Sn₂Ge₂Si₉C (Cm, monoclinic) was studied in BEEF-vdW (remark: doubtful: it includes the strain energy of another functional's geometry), where its energy of mixing from Ge4Si9C and Sn4Si9C in the Cm structure equals 7.555 meV/atom.